DFT-r2SCAN gives RhAg8 (I4/mmm) an absorption of a small sphere in water (400 to 700 nm) of 24 μm²/μm³ and an absorption of a small sphere in water (700 to 1350 nm) of 4.0 μm²/μm³.
DFT-r2SCAN gives Fe2Ge (P-62m) an interband ε2 (0.5 eV) of 47, an interband ε2 (0.75 eV) of 49, an interband ε2 (1 eV) of 49, an interband ε2 (1.25 eV) of 42, an interband ε2 (1.5 eV) of 37 and an interband ε2 (2 eV) of 23.
r2SCAN+U predicts that Ba4Y2Cu5FeO14 (Cmmm) has a mean Bader charge (Ba) of 1.56 e, a mean Bader charge (Y) of 2.25 e, a mean Bader charge (Cu) of 1.11 e, a mean Bader charge (Fe) of 1.42 e and a mean Bader charge (O) of -1.26 e.
DFT-r2SCAN predicts that Ni2AuZn (P4/mmm) (remark: metallic, and in good metals electrons carry most of the heat) has a bulk over shear modulus of 2.67, a longitudinal sound speed of 4.66 km/s, a transverse sound speed of 2.33 km/s, a mean sound speed of 2.61 km/s, a Debye temperature of 332 K and a minimum lattice thermal conductivity of 0.95 W/(m K).
DFT-r2SCAN gives Sr2Pt3CuSb4 (P-4m2) a width of hyperbolic range of 0.00 eV and a mean interband ε2 from 800 to 2500 nm of 28.
DFT-HSE06 gives NiCuAu (Cmcm) a calculated band gap of 0.0 eV.
DFT-r2SCAN gives Cu3Al (Pm-3n) a permittivity at 633 nm (ε1) of 11 and a permittivity at 633 nm (ε2) of 34.
DFT-r2SCAN predicts that Cr2NiIr (P4/mmm) has a states at Fermi level with spin-orbit coupling of 0.76 per eV per atom and a cohesive energy with spin-orbit coupling of 4.62 eV/atom.